Simulation summary

Calculations on the reaction HfCl4 → HfCl3* + Cl* at a full inhibitor layer of methanesulfonic acid (bound by MeSO3H → CH3SO3* + ½ H2; 6.1 per nm²), less one molecule per cell, on bare W(110) slab (1.48 nm² supercell) with rev-vdW-DF2//r2SCAN+rVV10 (remark: not checked against measurements; the inhibitors move aside, over an unknown barrier) yield a reaction energy (from the separated reactants to the adsorbed products) of -1.06 eV.
With r2SCAN+rVV10, we obtain for the reaction O-H* + Ru(acac)2(CO)2 → O-Ru(acac)(CO)2* + Hacac (Ru(acac)2(CO)2 = bis(acetylacetonato)dicarbonylruthenium) on Cu native-oxide surrogate, Cu₂O(100) with 5.6 bridging OH per square nanometer (1.43 nm² supercell) (remark: not checked against measurements) a reaction energy (from the separated reactants to the adsorbed products) of -0.91 eV, a reaction energy (from the separated reactants to the separated products) of 0.50 eV and a desorption energy of the gaseous product of 1.41 eV.
With optB88-vdW//rev-vdW-DF2, we obtain for the reaction Al(Me-amd)(CH3)* → Al(Me-amd)* + CH3* on Ru(10-11) (Me-amd: N,N'-dimethylacetamidinate) (remark: this method puts whole depositions too far uphill) a reaction energy (each species adsorbed separately) of -0.16 eV.
With r2SCAN+rVV10//rev-vdW-DF2, we obtain for Al–N(CH₃)₂ bond scission in Al(N(CH₃)₂)2Br* yielding Al(N(CH₃)₂)Br* and N(CH₃)₂* on the Al/Sc-terminated Al₃Sc(111) slab (remark: this method puts whole depositions too far uphill) a reaction energy (each species adsorbed separately) of 0.16 eV.
Calculations on the reaction Mo(CO)6 → Mo(CO)5* + CO* at a full inhibitor layer of 1,3-dimethylimidazol-2-ylidene (bound by IMe → C5H7N2* + ½ H2; 2.6 per nm²), less one molecule per cell, on bare Mo(110) (1.54 nm² cell) with rev-vdW-DF2//r2SCAN+rVV10 (remark: not checked against measurements) yield a reaction energy (from the separated reactants to the adsorbed products) of -4.54 eV.
With rev-vdW-DF2//r2SCAN+rVV10, we obtain for the reaction BCl2* → BCl* + Cl* (decomposition of an adsorbed fragment; the group's Cl moves to a surface Si atom that is two bonds from its site, and its B atom bonds to a surface Ge atom that is two bonds from its site) at the two atoms of one dimer (Si-BCl2 and Si-Cl) on otherwise clean 2×1 surface of fully strained Si₀.₅Ge₀.₅(001) on Si, in-plane strain −2.0% (2.36 nm² surface cell) (remark: not checked against measurements; a state with two lone dangling bonds may have a lower, spin-polarized form; one random arrangement of the alloy) a reaction energy of 0.07 eV.
With r2SCAN+rVV10//rev-vdW-DF2, we obtain for the reaction CH2CHCH* + O* → CH2CHC* + OH* on Ir(211) (remark: not checked against measurements) a reaction energy (each species adsorbed separately) of -0.09 eV.
Calculations on the dissociation of adsorbed CH₃C(C)C(CH₂)CH₂ into adsorbed CH₂CCH₂ and CH₃CC on the Al-terminated RuAl(100) surface with r2SCAN+rVV10//rev-vdW-DF2 (remark: not checked against measurements) yield a reaction energy (each species adsorbed separately) of 0.85 eV.
Calculations on the reaction O-H* + MoO2Cl2 → O-MoO2Cl* + HCl at a full inhibitor layer of bis(dimethylamino)dimethylsilane (bound by SiMe2(NMe2)2 + H* → SiC4H12N* + C2H7N; 2.1 per nm²), less one molecule per cell, on a-SiO₂ with an OH site density of 4.1 sites/nm² (1.45 nm² supercell) with r2SCAN+rVV10 (remark: not checked against measurements; one patch of a glass that a learned potential made; the reference layer relaxed to a lower form; the slab has a lower form) yield a reaction energy (from the separated reactants to the adsorbed products) of -0.10 eV and a reaction energy (from the separated reactants to the separated products) of 0.27 eV.
Calculations on iodine transfer from adsorbed SiBr₂I to the Si-terminated (101̄1) surface of hexagonal MoSi₂ to form adsorbed SiBr₂ with optB88-vdW//rev-vdW-DF2 (remark: not checked against measurements; the surface itself rearranges) yield a reaction energy (each species adsorbed separately) of -0.81 eV.
Calculations on CHCHCCHCH* → CHCHC* + C₂H₂* on Al-terminated θ-CuAl₂(001) with r2SCAN+rVV10//rev-vdW-DF2 (remark: not checked against measurements) yield a reaction energy (each species adsorbed separately) of 0.79 eV.
With rev-vdW-DF2//r2SCAN+rVV10, we obtain for the reaction O-H* + Hf(MeCp)2Me2 → O-Hf(MeCp)2Me* + CH4 (Hf(MeCp)2Me2 = dimethylbis(methylcyclopentadienyl)hafnium) at a full inhibitor layer of butanethiol (bound by BuSH + OH* → C4H9S* + H2O; 3.3 per nm²) on a-HfO₂ with an OH site density of 6.7 sites/nm² (1.19 nm² supercell) (remark: not checked against measurements; a surface atom is drawn up, over an unknown barrier; one patch of a glass that a learned potential made) a reaction energy (from the separated reactants to the adsorbed products) of -0.32 eV and a reaction energy (from the separated reactants to the separated products) of -0.82 eV.
Calculations on the reaction [C5H7O2]* + WCl5 → Cl* + [C5H7O2]WCl4* at a full inhibitor layer of acetylacetone (enol) (bound by Hacac → C5H7O2* + ½ H2; 3.4 per nm²) on clean TiN(100) surface (1.78 nm² supercell) with rev-vdW-DF2//r2SCAN+rVV10 (remark: not checked against measurements; other bonds change too) yield a reaction energy (from the separated reactants to the adsorbed products) of -0.99 eV.
With HSE06-D3(BJ)//r2SCAN+rVV10, we obtain for the ligand transfer F* + Hhfac → hfac* + HF, which hands hfac to a top Al atom (originally bonded to 3 O and 3 F) on fluorinated α-Al₂O₃(0001), θ(F) = 15.3 nm⁻² (1.37 nm² surface cell) (remark: not checked against measurements; the ligand ends on another atom) a reaction energy (from the separated reactants to the separated products) of 1.79 eV.
Calculations on the reaction MoCl5 → MoCl4* + Cl* on bare Co(0001) slab (0.84 nm² supercell) with r2SCAN+rVV10 (remark: not checked against measurements) yield a reaction energy (from the separated reactants to the adsorbed products, with the surface annealed) of -5.56 eV.
With RPBE//rev-vdW-DF2, we obtain for the dissociation of Ta(NH₃)F₃* into Ta(NH₃)F₂* and F* on N-terminated ε-TaN(101̄1) (remark: this method puts whole depositions too far uphill) a reaction energy (each species adsorbed separately) of -0.81 eV.